DFT (PBEsol) predicts that Cd6S2SeTe3 (P3m1) (+1% [0001] uniaxial strain) has an E(ε) − E(0) of 0.473 meV atom⁻¹ and a uniaxial stress (+ tensile, − compressive) of 0.557 GPa.

r2SCAN meta-GGA gives Ba2LaTaO6 (R-3) (+1.5% [1-100] uniaxial strain, lateral dimensions fixed) an E(ε) − E(0) of 1.781 meV atom⁻¹ and a uniaxial stress (+ tensile, − compressive) of 2.894 GPa.

SevenNet-l3i5 (machine-learned potential) predicts that WCrSi4C6 (P3m1) (+0.8% biaxial strain in the (0001) plane) has an E(ε) − E(0) of 1.614 meV atom⁻¹ and an average in-plane stress (σ_xx + σ_yy)/2 (tensile > 0) of 2.918 GPa.

DFT (PBEsol) gives CsIO3 (R3m) (-1.6% biaxial strain in the (0001) plane) an E(ε) − E(0) of 2.213 meV atom⁻¹ and an average in-plane stress (σ_xx + σ_yy)/2 (tensile > 0) of -1.046 GPa.

r2SCAN meta-GGA gives Hg3TeSe2 (Cmc2_1) (-1% [001] uniaxial strain) an E(ε) − E(0) of 0.580 meV atom⁻¹ and a uniaxial stress (+ tensile, − compressive) of -0.575 GPa.

DFT (PBEsol) predicts that Sr2TeSeV4O16 (C2/m) (+1% [100] uniaxial strain) has an E(ε) − E(0) of 0.118 meV atom⁻¹ and a uniaxial stress (+ tensile, − compressive) of 0.552 GPa.

r2SCAN meta-GGA predicts that BaCu2O2 (I41/amd) (+2% biaxial strain in the (001) plane) has an E(ε) − E(0) of 3.063 meV atom⁻¹ and an average in-plane stress (σ_xx + σ_yy)/2 (tensile > 0) of 1.641 GPa.

SevenNet-0 (machine-learned potential) gives GdOCl (P4/nmm) (+3% uniaxial strain along [001]) an E(ε) − E(0) of 1.052 meV atom⁻¹ and a uniaxial stress (+ tensile, − compressive) of 0.477 GPa.

r2SCAN50 gives In3GaAs4 (Amm2) ((001) in-plane biaxial strain of +4.5%, no out-of-plane cell relaxation) an E(ε) − E(0) of 55.29 meV atom⁻¹ and an average in-plane stress (σ_xx + σ_yy)/2 (tensile > 0) of 6.337 GPa.

SevenNet-l3i5 (machine-learned potential) gives Ti6CoS2 (P-62m) ([0001]–[1-100] shear strain: +5.4%) an E(ε) − E(0) of 7.785 meV atom⁻¹ and a shear stress τ of 3.209 GPa.

EAM (force field) gives Al (Fm-3m) (+2.25% shear strain between [001] and [110]) an E(ε) − E(0) of 0.831 meV atom⁻¹ and a shear stress τ of 0.713 GPa.

PET-OMat-S+D3(BJ) (machine-learned potential) gives CH2ClI (Pna21) (+1% biaxial strain in the (001) plane, other dimensions held) an E(ε) − E(0) of 0.183 meV atom⁻¹ and an average in-plane stress (σ_xx + σ_yy)/2 (tensile > 0) of 0.146 GPa.

r2SCAN+SOC predicts that SrMgAg2In2 (P-3m1) (biaxially strained by -0.5% in the (0001) plane) (remark: doubtful) has an E(ε) − E(0) of 0.654 meV atom⁻¹.

r2SCAN meta-GGA gives blue gold (AuIn2) ([001]–[110] shear strain: +3.6%) (remark: doubtful) an E(ε) − E(0) of 1.097 meV atom⁻¹.

MACE-MPA-0 (machine-learned potential) predicts that IrAlO4 (I41md) (-1% uniaxial strain along [110]) has an E(ε) − E(0) of 0.326 meV atom⁻¹ and a uniaxial stress (+ tensile, − compressive) of -1.050 GPa.

HSE12s gives Ca8Co (Fm-3m) (+1.5% [110] uniaxial strain, lateral dimensions fixed) an E(ε) − E(0) of 1.011 meV atom⁻¹ and a uniaxial stress (+ tensile, − compressive) of 0.522 GPa.